a-InGaO (In:Ga = 1:2), O atom (bonded to 1 In and 2 Ga at 1.83 to 2.18 Å) (the higher in coupling of 2 such), quenched structure 8, no defects
functional: r2SCAN with semicore states
remark: such values missed their lab check; a learned potential made the glass
C_Q (e²qQ/h) of ¹⁷O: 6.27 MHz

amorphous In-Ga-Zn oxide (In:Ga:Zn = 3:2:1), O atom (bonded to 1 In, 1 Ga and 2 Zn; 3.21 Å from the defect) at interstitial H (charge -1; as a hydroxyl; nearest metals Zn at 2.4 Å, Zn at 2.6 Å, Ga at 2.7 Å, In at 2.7 Å and In at 3.0 Å)
functional: r²SCAN
remark: such values missed their lab check; a learned potential made the glass; metals trap two of the electrons, and in HSE06 such forms are almost never as stable as charge +1; includes a lasting rearrangement of the glass
C_Q (e²qQ/h) of ¹⁷O: -4.14 MHz
η (EFG): 0.51